First-principles data

| formula | symmetry | case | functional | remark | result |
|---|---|---|---|---|---|
| cyclo[CH(SiCl2)CHCHCHCH]* dissociating to (Cp)* + SiCl2* on the molybdenum/silicon-terminated tetragonal MoSi2(110) surface | - | - | optB88-vdW//rev-vdW-DF2 | the same calculation in rev-vdW-DF2 missed its lab check | transition-state energy relative to the adsorbed reactant 1.01 eV |
| Nb/Ag(111) (single adatom) | - | - | r2SCAN+rVV10 | this method missed its lab check on barriers | lowest-barrier direction's hop activation energy 0.019 eV |
| layered hexagonal (held flat) Al0.67Sc0.33N with C on 4.17% of the anion sites and O on 4.17% of the anion sites | - | zero pressure, one Al32Sc16C2N44O2 SQS | r2SCAN+rVV10 | - | cell volume per cation 21.95 Å3; c/a 1.264 |
| rhombohedral perovskite lanthanum aluminate | - | Ni at the Al position, net magnetization 1 μB (q = 0), 2 μB (q = -1) | HISS | such barriers missed their lab check, and real ones can be far lower | classical electron trapping barrier from configuration-coordinate potential energy curves, defect charge 0 before capture 1.32 eV; E_b (Marcus), electron capture, q = 0 1.58 eV; Marcus activation energy for hole capture by the defect in charge state -1 0.03 eV |
| TiO2 | P42/mnm | rutile-type structure, in shear on (010) along [001], other stresses relaxed | r2SCAN | past the first instability in r2SCAN | min. phonon freq. (3.5% shear strain, small-supercell q-points, excl. Γ acoustic modes, imaginary if < 0) -1.72 THz; min. phonon freq. (7% shear strain, small-supercell q-points, excl. Γ acoustic modes, imaginary if < 0) -3.64 THz; min. phonon freq. (14% shear strain, small-supercell q-points, excl. Γ acoustic modes, imaginary if < 0) -6.44 THz; min. phonon freq. (21% shear strain, small-supercell q-points, excl. Γ acoustic modes, imaginary if < 0) -8.86 THz; min. phonon freq. (31.5% shear strain, small-supercell q-points, excl. Γ acoustic modes, imaginary if < 0) -11.87 THz |
| solid Sm(C2H12B2N)3(thf) (C2H12B2N has SMILES [BH3-][N+]([BH3-])(C)C) | - | molecular crystal, space group Pca21, 8 formula units per primitive cell | rev-vdW-DF2 | this method missed its lab check on differences between like compounds; this functional's sublimation energies depend on the pseudopotentials | electronic sublimation energy (no vibrational corrections) 142.1 kJ/mol; molar enthalpy of sublimation at T = 298 K, taken as the electronic sublimation energy minus 2RT 137.2 kJ/mol; E_coh (relative to isolated molecules at the in-crystal geometry) 148.4 kJ/mol; energy change on relaxing an isolated molecule from its crystal geometry -6.2 kJ/mol |
| the aqueous oxidation of the Ge-Ge bond of GeH(GeH3)(OH)-GeH3 (a cluster model of germanium) by H2O2 with HF | - | 3 further explicit waters, etchant at 1 mol/L, its parts already together, multistep oxidation | LC-ωPBE-D3(BJ)/SMD//B3LYP-D4 | this method missed its lab check; ωB97M-V's barriers for Ge and SiGe are far above those from measured etch rates | activation free energy at 25 °C (largest rise from the reactants or any earlier minimum) 154.1 kJ/mol; common logarithm of the transition-state theory (TST) rate per bond per second with 1 molar pre-associated etchant at 25 °C -14.2 |
| O diffusing along the Σ11 (332)[1-10] STGB of fcc Cu | - | - | RPBE | the same calculation in r2SCAN missed its lab check | barrier to interstitial diffusion of O along [1-10] 0.20 eV; barrier to interstitial diffusion of O along [11-3] 1.06 eV |
| amorphous InZnO_x (In/Zn = 2/1) | - | O atom (bonded to 4 In at 2.05 to 2.23 Å), quenched sample no. 8, free of defects | LAK on r2SCAN geometries | such values missed their lab check; a learned potential made the glass; the sign means little, as η is near 1 | nuclear quadrupole coupling constant C_Q of ¹⁷O 1.73 MHz |
| 4H-SiC | P63mc | S on C's site next to interstitial C, on the hexagonal site of C, net spin 1 μB at charge +1 and 0 μB at charge 0, in a metastable form at charge +1 | HSE06 | it has rearranged away from the named sites; such energies were too low in their lab check | vertical optical emission energy, conduction band to defect, charge +1 before capture 2.05 eV; E_abs for electron photoemission to the conduction band from q = 0 (vertical) 2.90 eV; vertical PL energy, valence band hole captured by the defect at q = 0 0.24 eV; vertical optical ionization energy, hole to the valence band, initial charge state +1 1.09 eV |
| hexagonal La2O3 | P-3m1 | Zr on La's site next to interstitial H, charge +1, spin 1/2, about C1 symmetry, nucleus: La with 7 O at 2.33 to 2.87 Å and 1 H at 2.69 Å, 2.69 Å from the atom with the most spin | HSE06 | hardly checked against measurements for such a metal; this charge is never the stable one; the isotropic part lacks core polarization | smallest-magnitude principal value of the ¹³⁹La hyperfine tensor 24.9 MHz; middle eigenvalue of the ¹³⁹La hyperfine interaction tensor (ordered by absolute value) 25.5 MHz; eigenvalue of the ¹³⁹La hyperfine interaction tensor with the largest absolute value 46.1 MHz |
| HfB2 (hafnium diboride) | P6/mmm, #191 | AlB2-type, uniaxial tension along [10-10], other stress components relaxed | r2SCAN | - | lateral strain normal to both the tensile axis and [-12-10] at 12.5% elongation -3.5 %; lateral strain normal to both the tensile axis and [-12-10] at 13.8% elongation -4.0 %; lateral strain normal to both the tensile axis and [-12-10] at 15% elongation -4.4 % |
| zircon-type hafnium silicate | - | complex formed by P at the Si position and a Si monovacancy, q = -3 | r2SCAN | - | Bader charge of one Hf atom 4.5 Å from the defect center 2.71 e; Bader charge of one O atom 4.7 Å from the defect center -1.49 e |
| uncovered (110) face of tungsten | - | C atom (bonded to 3 C, and to W of the surface) of intact adsorbed (2,4-dimethylpentadienyl)(ethylcyclopentadienyl)ruthenium, adsorbed at an areal density of 0.88/nm² | r2SCAN ΔSCF on r2SCAN+rVV10 geometries | not checked against measurements; partly dissociated, with a bond stretched by over 18% | core-level C 1s binding-energy shift (relative to C bonded to 3 C and Ru in gaseous Ru(EtCp)(dmpd), 1.43, 1.43, 1.51 and 2.15 Å from its heavy neighbours, after adding the adsorbate-free surface's work function) -1.20 eV; initial-state part of the C 1s shift (relative to C bonded to 3 C and Ru in gaseous Ru(EtCp)(dmpd), 1.43, 1.43, 1.51 and 2.15 Å from its heavy neighbours, after adding the adsorbate-free surface's work function) 1.30 eV; final-state (screening) part of the C 1s shift (relative to C bonded to 3 C and Ru in gaseous Ru(EtCp)(dmpd), 1.43, 1.43, 1.51 and 2.15 Å from its heavy neighbours, after adding the adsorbate-free surface's work function) -2.50 eV |
| CaAg2 | Imma, #74 | - | r2SCAN | not checked against measurements | (ρ₀λ)_a, constant mean free path 12.1 ×10⁻¹⁶ Ω m²; ρλ along the b axis at constant λ 19.3 ×10⁻¹⁶ Ω m²; resistivity–mean free path product for transport along c, constant-λ approximation 15.8 ×10⁻¹⁶ Ω m²; ρλ averaged over directions at constant λ 15.2 ×10⁻¹⁶ Ω m² |
| Si0.5Ge0.5(100)-(2×1), with one H on each dimer atom | - | etch step (*Si)GeF3 + HF(g) + H2O(g) → *SiH + GeF4(g) + H2O(g) (HF breaking the last Ge-Si back bond, with H2O as the proton's relay; once the site has reacted with 2 HF), at the Ge that starts bonded to F at 1.73, F at 1.75, F at 1.75 and Si at 2.39 Å, whose 2.39 Å bond breaks, 1.22 nm² cell | HSE06-D3(BJ)//r2SCAN+rVV10 | its k-points omit Γ, so the gap may be too wide; one random arrangement of the alloy | calculated pre-reaction bandgap of the thin slab with surface states 2.22 eV; highest occupied level of the slab relative to the vacuum level before reaction -5.89 eV; vacuum-aligned LUMO level of the starting slab -3.67 eV; calculated HOMO–LUMO gap of the thin slab at the transition state, including surface states 1.78 eV |